Computed values

Formula & Symmetry & System & Theory & Remark & Result \\
\hline
reaction chd* → cyclo[CH2CHCHCHCHCH]* + H* on Mo/Si-terminated tetragonal MoSi2(110) & - & chd: 1,3-cyclohexadiene & harmonic transition-state theory on rev-vdW-DF2 & this method missed its lab check on barriers; the barrier may be too low, as DFT didn't follow the whole path & log10 of the rate constant of the forward reaction in s⁻¹ at 200 °C 3.2; log10 of the rate constant of the forward reaction in s⁻¹ at 300 °C 5.0; log10 of the rate constant of the forward reaction in s⁻¹ at 400 °C 6.2; log10 of the reverse rate coefficient in s⁻¹ per surface site at 300 °C, for unit coverages of the reacting species 6.7; common logarithm of the reaction probability per molecule striking the surface from the gas at 300 °C 0.0 \\
wurtzite AlN & P63mc, No. 186 & B substitutional on Al adjacent to a Li substitutional on Al, charge -1, spin 1/2, about C1 symmetry, nucleus: N with 4 Al at 1.88 to 1.90 Å, 2.93 Å from the atom with the most spin & HSE06 & - & integrated p spin density inside the atomic PAW sphere 0.017 electrons \\
bare zinc-blende ZnS(110) & - & etch step *ZnBr + HBr(g) → *ZnBr-Br + H (on 1 S), where Br is shared with Zn (HBr splitting its H-Br bond; once the site has reacted with 1 HBr), surface area of 1.22 nm² per cell & r²SCAN+rVV10 & - & product-state length of the new Zn-Br bond 2.42 Å \\
the reaction Mo((CH3)3CNH2)((CH3)3CN)(NH)* → Mo((CH3)3CN)(NH)* + (CH3)3CNH2* on Mo/N-terminated β-Mo2N(001) & - & - & harmonic transition-state theory on rev-vdW-DF2 & this method missed its lab check on barriers; the program warned about an electronic state & log10 of the reverse rate coefficient in s⁻¹ per surface site at 300 °C, for unit coverages of the reacting species 3.7 \\
reaction Cu(dmap)* + H* → Cu* + Hdmap* on Al/Cu-terminated θ-CuAl2(101) & - & Hdmap: 1-dimethylamino-2-propanol, dmap: 1-dimethylamino-2-propoxide & r²SCAN+rVV10//rev-vdW-DF2 & the same calculation in rev-vdW-DF2 missed its lab check; the surface itself rearranges; only an estimate, as no saddle converged & E_a relative to separately adsorbed reactants 1.69 eV \\
bare m-HfO2(-111) surface & - & surface Hf atom (bonded to 6 O, and to N of the adsorbate; 1.1 Å below the adsorbate-free surface's top heavy atom; one of 2 alike) beside the adsorbed product of the step Hf(NMe2)3* → Hf(NMe2)2* + NMe2* (earlier: Hf(NMe2)4 dissociates at its bond to NMe2), adsorption density 0.76 nm⁻² & r²SCAN+rVV10 & the product may have lower forms & shortest Hf–O bond 2.08 Å; largest bond length d(Hf–O) 2.22 Å; Hf(surface)-N(adsorbate) bond distance 2.34 Å \\
phosphosilicate glass with one P to eight Si (modelled as Si32P4O74) & - & reaction P=O + H2 → P(H)-OH of one molecule with one P=O bond, at one 1.46 Å bond picked for a low transition state, with the attacked P bonded to 4 O, and the double bond's O to 1 P & transition-state theory on r²SCAN+rVV10 & not checked against measurements; the glass is a bond-switching model; other bonds change too; the highest of 2 saddles; rough, as the saddle's unstable mode wasn't resolved; no tunnelling or back reaction & log10(A/s⁻¹) at 900 °C (ZPE term included in A) 10.2 \\
gaseous Pd(OH)(dmap) & - & name: (1-dimethylamino-2-propoxo)(hydroxo)palladium & ωB97M-V//ωB97X-D3(BJ) & not checked against measurements & first vertical ionization energy 7.96 eV; EA_v 0.84 eV; EA_ad 1.57 eV; VDE of the anion 2.06 eV \\
amorphous In-Ga-Zn oxide (In:Ga:Zn = 3:1:1) & - & In atom (bonded to 4 O at 2.02 to 2.12 Å), defect-free, quenched sample 7 & LAK on r²SCAN geometries & such values missed their lab check, which had only other elements; a learned potential made the glass & ¹¹⁵In nuclear quadrupole coupling constant (C_Q) -250 MHz \\
clean GaAs(110) & - & B atom (bonded to 3 Cl, and to As of the surface) of intact adsorbed BCl3, adsorption density 0.74 nm⁻² & r²SCAN+rVV10 & - & shortest B–Cl bond 1.80 Å; largest bond length d(B–Cl) 1.90 Å; boron–arsenic bond distance to the surface 2.13 Å; Δz above the uppermost heavy atom of the adsorbate-free surface 1.4 Å \\
single Cr adatom on a WSe2 monolayer & - & - & PBEsol & the same calculation in r2SCAN+rVV10 missed its lab check on barriers; a closer site of lower spin may have been missed & ΔE_hop, easy direction 0.228 eV \\
the aqueous cleavage of the Ge-O bond of GeH3-OH by water & - & 3 further explicit waters, in pure water, associative path & DLPNO-CCSD(T)/CBS//B3LYP-D4 plus ωB97M-V/SMD solvation & this method missed its lab check & relative Gibbs energy of the pre-reactive complex (25 °C, separated reactants as zero) 15.4 kJ/mol; free energy of the adduct intermediate relative to the isolated reactants at 25 °C 109.8 kJ/mol; G(TS2) − ΣG(isolated reactants) for Ge–O bond breaking with 2 H transfers at 25 °C 114.7 kJ/mol; product-complex free energy at 25 °C, referenced to the free reactants 13.6 kJ/mol \\